Calculated properties

[r²SCAN+rVV10] InScTe3 in Cmc2_1, No. 36: bulk modulus = 27 GPa
[r2SCAN] Ca2CuNiN2 in Pmmm: bulk modulus = 110 GPa
[r2SCAN] DyAl3 in R-3m: bulk modulus = 79 GPa
[r2SCAN] NaGeBO4 in I-4: bulk modulus = 97 GPa
[r²SCAN+rVV10] Al5Sb3Te3 in Pmm2, No. 25: bulk modulus = 41 GPa
[r²SCAN+rVV10] vacancy-ordered double perovskite Cl6Cs2Te: bulk modulus = 16 GPa
[r2SCAN] N4YZr3 in R-3m, No. 166: bulk modulus = 239 GPa
[r²SCAN+U] Ba3FeO7Sb in Cmcm, No. 63: bulk modulus = 119 GPa